Formula  Symmetry  System  lab value  Method  Remark  Result
trigonal Nb2W2CN3  P3m1  Bi substitutional on W (site 1 of 4), dopant: Bi, 8.33%  -  DFT (r2SCAN)  -  lattice parameter a 2.943 Å; unit-cell parameter c 23.05 Å; ⟨d⟩ from the doped site to its 6 NNs 2.410 Å; change in average atomic volume 2.093 %
trigonal tristrontium diphosphide  P-3m1  (10-10) surface, thickness t = 13.2 Å  -  DFT (r2SCAN)  -  ionization potential (IP) 3.3 eV
orthorhombic dimagnesium silicate  Fddd  Al substitutional on Si, 1 of 4 replaced  undoped Mg2SiO4 (forsterite, Pnma): band gap 7.8 eV  hybrid DFT (HSE06)  -  computed largest energy gap near the Fermi level 5.003 eV; computed electronic gap between occupied and empty levels 0.288 eV; total spin moment ms of the cell 1 μ_B; maximum site-projected spin moment 0.197 μ_B
cubic Mn7CrCo4Ge4  P-43m  -  -  DFT-PBEsol  doubtful  optical reflectance for 589 nm light 66.01 %; real refractive index (589 nm) 4.843; 589 nm extinction coefficient 4.780; real refractive index (193 nm) 1.722; 193 nm extinction coefficient 1.951
RbCuO2  Cmcm  (100) surface, 12.1 Å film  -  DFT (LDA)  -  ionization potential (IP) 3.9 eV
monoclinic LaAu6  C2/c  neutral La antisite on the Au site (site 2 of 3), supercell of 28 atoms, under gold-rich conditions  -  DFT-PBEsol  -  formation energy E_f 2.4 eV
Ca2ZnSi2O7  P-421m  Bi substituting for Zn, 1 in 4  -  DFT (r2SCAN)  doubtful: two programs disagree under PBEsol  energy of substitution 4.3 eV
monoclinic In2GaAl3P6  Pm  Sn substitutional on In (site 2 of 2), 1 of 4 replaced  -  DFT-PBEsol  -  computed largest energy gap near the Fermi level 0.994 eV; computed electronic gap between occupied and empty levels 0.000 eV